| Crystal | Space group | Case | Theory | Volume [Å³/atom] |
|---|---|---|---|---|
| TiZrSe₂H₂Br₂ | No. 160 | periodic 2/2 multilayer | r2SCAN+D3(BJ) | 17.9 |
| BaBiN3 | Pm-3m | - | HSE | 16.4 |
| ZnGePSb | No. 9 | - | MACE-MPA-0 (machine-learned potential) | 24.4 |
| ScYC₃N₆ | No. 8 | periodic 1/1 multilayer | r²SCAN | 11.9 |
| Pd4Si | Cmmm | - | PET-OMat-S (machine-learned potential) | 15.5 |
| ZrCo₂SiGe | No. 67 | periodic 2/2 multilayer | r²SCAN | 13.8 |
| RuAlMo₄N₂ | No. 187 | periodic 1/1 multilayer | GGA-PBEsol | 12.4 |
| CuLiSr₂P₂ | No. 25 | periodic 2/2 multilayer | HSE12 | 21.6 |
| Mo₂B₃ | No. 63 | - | SOGGA | 9.2 |
| Pb₂Rh₃Ba | No. 191 | - | HISS | 21.9 |
| NbRu3 | P63/mmc | - | r²SCAN | 14.5 |
| Sc4RuCu2Ga | R-3m | - | GGA-PBEsol | 16.8 |